Calculated properties

Calculations on the (010) facet of Si₃CSn₂ in No. 44 (slab thickness = 17.7 Å) with DFT-PBEsol yield a density of electronic states g(E) within roughly 0.2 eV on either side of the Fermi level of 0.233 states/eV per atom.
With DFT-PBE, we obtain for the (110) facet of gamma TiAl (slab thickness = 12.0 Å) a density of electronic states g(E) within roughly 0.2 eV on either side of the Fermi level of 0.945 states/eV per atom.
Calculations on AuInSn in R-3m with DFT (r2SCAN) yield a density of electronic states g(E) within roughly 0.2 eV on either side of the Fermi level of 0.339 states/eV per atom.
With DFT-PBE, we obtain for the (110) facet of Fe₂CoNi in No. 47 (slab thickness = 6.2 Å) a density of electronic states g(E) within roughly 0.2 eV on either side of the Fermi level of 0.920 states/eV per atom, a near-E_F spin polarization of -70.59 % and a largest local spin magnetic moment μ_spin of 2.867 Bohr magnetons.
With DFT-PBEsol, we obtain for the (100) facet of LaRhSi₃ in No. 107 (slab thickness = 8.6 Å) a density of electronic states g(E) within roughly 0.2 eV on either side of the Fermi level of 0.465 states/eV per atom.
With DFT-PBEsol, we obtain for the (100) facet of In₃P₂As in No. 139 (slab thickness = 3.9 Å) (remark: doubtful) a density of electronic states g(E) within roughly 0.2 eV on either side of the Fermi level of 0.344 states/eV per atom.
Calculations on the (110) surface of B20 NiSi in P213 (9.5 Å film) with DFT-PBE yield a density of electronic states g(E) within roughly 0.2 eV on either side of the Fermi level of 0.408 states/eV per atom.
With DFT-PBE, we obtain for the (112̄0) facet of ScTaC₂ in No. 166 (slab thickness = 4.8 Å) a density of electronic states g(E) within roughly 0.2 eV on either side of the Fermi level of 0.492 states/eV per atom.
With DFT-PBEsol, we obtain for Ta2NbRu3 in P4/mmm a density of electronic states g(E) within roughly 0.2 eV on either side of the Fermi level of 0.757 states/eV per atom, a G_Hill of 80.77 GPa, a Hill-averaged Young's modulus of 218.6 GPa, an elastic constant C11 of 383.7 GPa, an elastic constant C12 of 154.3 GPa and an elastic constant C13 of 202.1 GPa.
Calculations on the (100) facet of orthorhombic NiGe in No. 62 (slab thickness = 10.5 Å) with DFT-PBEsol yield a density of electronic states g(E) within roughly 0.2 eV on either side of the Fermi level of 0.428 states/eV per atom.
Calculations on the (110) facet of B2 TiRu in No. 221 (slab thickness = 10.8 Å) with DFT (LDA) yield a density of electronic states g(E) within roughly 0.2 eV on either side of the Fermi level of 0.697 states/eV per atom.
With DFT (LDA), we obtain for the (100) facet of ZrTa₂ in No. 139 (slab thickness = 8.4 Å) a density of electronic states g(E) within roughly 0.2 eV on either side of the Fermi level of 1.359 states/eV per atom.
With DFT-PBEsol, we obtain for the (100) facet of AuTlSe₂ in No. 119 (slab thickness = 3.7 Å) (remark: doubtful: the cells may differ in a second way, such as a distortion that only some of them made, so their differences needn't come from the stated change) a density of electronic states g(E) within roughly 0.2 eV on either side of the Fermi level of 1.233 states/eV per atom.
With r2SCAN+rVV10, we obtain for the (100) facet of Re₃Ir in No. 139 (slab thickness = 3.9 Å) a density of electronic states g(E) within roughly 0.2 eV on either side of the Fermi level of 1.347 states/eV per atom.
Calculations on the (112̄0) facet of NiFe in No. 166 (slab thickness = 4.9 Å) with DFT-PBEsol yield a density of electronic states g(E) within roughly 0.2 eV on either side of the Fermi level of 1.052 states/eV per atom, a near-E_F spin polarization of -63.53 % and a largest local spin magnetic moment μ_spin of 2.922 Bohr magnetons.
With DFT-PBEsol, we obtain for the (100) facet of Zr₄CN in No. 65 (slab thickness = 7.6 Å) a density of electronic states g(E) within roughly 0.2 eV on either side of the Fermi level of 0.763 states/eV per atom.
Calculations on Ge with DFT-PBE (remark: doubtful) yield a density of electronic states g(E) within roughly 0.2 eV on either side of the Fermi level of 0.028 states/eV per atom.
Calculations on the (010) surface of FeB-type TiSi in Pnma (7.3 Å film) with DFT (r2SCAN) yield a density of electronic states g(E) within roughly 0.2 eV on either side of the Fermi level of 0.597 states/eV per atom.
Calculations on the (11-20) surface of Nb4C2PS in P-6m2 (5.0 Å film) with DFT (r2SCAN) yield a density of electronic states g(E) within roughly 0.2 eV on either side of the Fermi level of 0.499 states/eV per atom.
With DFT-PBE, we obtain for the (10-10) surface of LiAg in R-3m (5.1 Å film) a density of electronic states g(E) within roughly 0.2 eV on either side of the Fermi level of 0.368 states/eV per atom.
With DFT-PBEsol, we obtain for the (101̄0) facet of Pt₂Al₃ in No. 164 (slab thickness = 11.0 Å) (remark: doubtful: the k-mesh, or the interpolation on it, may be too coarse) a density of electronic states g(E) within roughly 0.2 eV on either side of the Fermi level of 0.293 states/eV per atom.
Calculations on AuCu3-type YIn3 in Pm-3m with r2SCAN+rVV10 (remark: doubtful) yield a density of electronic states g(E) within roughly 0.2 eV on either side of the Fermi level of 0.449 states/eV per atom and an avg. Fermi velocity v_F of 6.704 10⁵ m/s.
Calculations on a (100)-oriented film of LaCoSi (~8 Å thick, indexed on the ordered crystal's axes) with DFT-PBE yield a density of electronic states g(E) within roughly 0.2 eV on either side of the Fermi level of 0.598 states/eV per atom.
With DFT-PBEsol, we obtain for the (101̄0) facet of TiMoN₂ in No. 164 (slab thickness = 9.9 Å) a density of electronic states g(E) within roughly 0.2 eV on either side of the Fermi level of 0.441 states/eV per atom.